| formula | case | functional | remark | C_Q(¹⁷O) [MHz] |
|---|---|---|---|---|
| melt-quenched amorphous InGaZnO4 (quench rate 3 K/ps) | O atom (bonded to 1 In, 1 Ga and 1 Zn; to 1 In, 2 Ga and 1 Zn without the defect; 2.59 Å from the defect) at interstitial H (charge -1; as a hydroxyl; nearest metals Ga at 2.4 Å, Ga at 2.4 Å, Zn at 2.5 Å, In at 3.1 Å and In at 3.2 Å) | HSE06 on r2SCAN geometries | such values missed their lab check; a learned potential made the glass; metals trap two of the electrons, and in HSE06 such forms are almost never as stable as charge +1; includes a lasting rearrangement of the glass | 4.95 |